* Fr2Se2 (space group No. 71): r2SCAN+rVV10 calculated bandgap energy 1.32 eV
* CsRbSn2Bi2 (space group P3m1): HSE06 hybrid DFT calculated bandgap energy 0.20 eV
* Ca3Rh2As4 (space group No. 12): r2SCAN meta-GGA calculated bandgap energy 0.00 eV
* AlTi3S6 (space group No. 15): r2SCAN meta-GGA calculated bandgap energy 0.00 eV